[vdW-DF] MgZnO2 [#122], Li_Zn, 25% Li-doped, under +0.75% (001) epitaxial strain: calculated largest eigenvalue gap in the neighborhood of the Fermi level = 2.861 eV, calculated HOMO-LUMO gap = 0.000 eV; vs experiment: Mg0.5Zn0.5O (alloy): band gap 4.5 eV (film)
[HSE06] In4Al3AsSb6 [P1]: calculated largest eigenvalue gap in the neighborhood of the Fermi level = 0.859 eV, calculated HOMO-LUMO gap = 0.859 eV